1. the reaction Al(CH2CHCH2)(C2H5)* → Al(CH2CHCH2)* + C2H5* on Al-terminated Ni2Al3(10-11): r2SCAN+rVV10//rev-vdW-DF2 (remark: the same calculation in rev-vdW-DF2 missed its lab check; the saddle has no imaginary mode on a rigid slab; the barrier may be too low, as DFT didn't follow the whole path) activation energy from the adsorbed reactant 0.99 eV
2. the reaction iPr-dad* → CH3CH(CH3)NCHCHNC(CH3)CH3* + H* on Ni(111), iPr-dad: 1,4-diisopropyl-1,4-diazabutadiene: optB88-vdW//rev-vdW-DF2 (remark: the same calculation in rev-vdW-DF2 missed its lab check) activation energy from the adsorbed reactant 0.82 eV, apparent activation barrier, referenced to the gas-phase reactant -1.83 eV
3. H2* → 2 H* on Si-terminated NiSi2(111) at 7.8 Cl nm⁻² precoverage, 1.15 nm² cell: r2SCAN+rVV10//rev-vdW-DF2 (remark: the same calculation in rev-vdW-DF2 missed its lab check on clean surfaces' barriers; a stray imaginary mode, so a lower structure may lie near; DFT didn't follow the whole path) activation energy from the adsorbed reactant 1.09 eV, reverse reaction barrier with respect to separately adsorbed products 0.88 eV, apparent activation barrier, referenced to the gas-phase reactant 1.05 eV
4. the reaction CNH2* → CNH* + H* on Si-terminated Mo5Si3(110): r2SCAN+rVV10//rev-vdW-DF2 (remark: the same calculation in rev-vdW-DF2 missed its lab check) activation energy from the adsorbed reactant 1.59 eV
5. reaction Sc(Me-amd)Cp2* → Sc(CH3NC(CH3)NCH2)Cp2* + H* on Al/Sc-terminated Al3Sc(111) precovered with 3.4 C2H5 per nm², 2.03 nm² cell, Me-amd: N,N'-dimethylacetamidinate: r2SCAN+rVV10//rev-vdW-DF2 (remark: the same calculation in rev-vdW-DF2 missed its lab check on clean surfaces' barriers) activation energy from the adsorbed reactant 1.48 eV, apparent activation barrier, referenced to the gas-phase reactant 0.64 eV
6. the reaction CH2NH2* → CHNH2* + H* on Pt(111): RPBE//rev-vdW-DF2 activation energy from the adsorbed reactant 0.98 eV
7. the reaction HCOOH* → HCO* + OH* on Ru(10-15) precovered with 5.9 C2H5 per nm², 1.35 nm² cell: rev-vdW-DF2 (remark: this method missed its lab check on clean surfaces' barriers; the layer rearranges into a higher form than its reference, and a lower one may exist; the layer has a lower arrangement that the search missed; the barrier may be too high, as the path starts above the reactants' lowest state; the search may have missed a lower arrangement of the layer) activation energy from the adsorbed reactant 0.69 eV
8. the reaction N2* → 2 N* on Al/Ru-terminated RuAl(110): optB88-vdW//rev-vdW-DF2 (remark: the same calculation in rev-vdW-DF2 missed its lab check) activation energy from the adsorbed reactant 1.90 eV, apparent activation barrier, referenced to the gas-phase reactant 0.99 eV
9. CH3N(CH3)CH2CH2NCH3_ads → CH3N(CH3)CH2CH2NCH2_ads + H_ads on aluminum-terminated NiAl(100): RPBE//rev-vdW-DF2 (remark: the barrier may be too low, as DFT didn't follow the whole path) activation energy from the adsorbed reactant 0.92 eV
10. reaction Zr(CH2)* → Zr* + CH2* on Al-terminated D023-ZrAl3(110): optB88-vdW//rev-vdW-DF2 (remark: the same calculation in rev-vdW-DF2 missed its lab check) activation energy from the adsorbed reactant 0.84 eV
11. AlCl2* dissociating to AlCl* + Cl* on Al/Cu-terminated θ-CuAl2(101): RPBE//rev-vdW-DF2 activation energy from the adsorbed reactant 0.30 eV
12. reaction chd* → cyclo[CH2CHCHCHCHCH]* + H* on Mo(110) precovered with 2.3 (Cp) per nm², 1.75 nm² cell, chd: 1,3-cyclohexadiene: rev-vdW-DF2 (remark: this method missed its lab check on clean surfaces' barriers) activation energy from the adsorbed reactant 0.18 eV
13. elementary step CHCN* → CH* + CN* on HfN(100) with mixed Hf/N termination: r2SCAN+rVV10//rev-vdW-DF2 (remark: the same calculation in rev-vdW-DF2 missed its lab check; the barrier may be too low, as DFT didn't follow the whole path) activation energy from the adsorbed reactant 2.55 eV
14. reaction Ir(MeCp)(cod)* → Ir(cod)* + (MeCp)* on Ir(211) precovered with 7.7 O per nm², 1.82 nm² cell, cod: 1,5-cyclooctadiene: r2SCAN+rVV10//rev-vdW-DF2 (remark: the same calculation in rev-vdW-DF2 missed its lab check on clean surfaces' barriers; an adsorbed state may be short-lived; the top lies below the separated reactants or products) activation energy from the adsorbed reactant -0.15 eV
15. reaction Zr(CH3O)(MeCp)* → Zr(CH3O)* + (MeCp)* on Si-terminated ZrSi2(021) (axes c < a < b): rev-vdW-DF2 (remark: this method missed its lab check; close to its periodic image, so may depend on the cell's size; the barrier may be too low, as DFT didn't follow the whole path; a much lower path may exist) activation energy from the adsorbed reactant 1.90 eV
16. reaction Si2Cl6* → 2 SiCl3* on Si-terminated CoSi2(111) precovered with 0.7 iPr-dad per nm², 1.49 nm² cell, iPr-dad: 1,4-diisopropyl-1,4-diazabutadiene: RPBE//rev-vdW-DF2 (remark: only an estimate, as no saddle converged; the reactant is unbound in this method, so this means little) activation energy from the adsorbed reactant 2.37 eV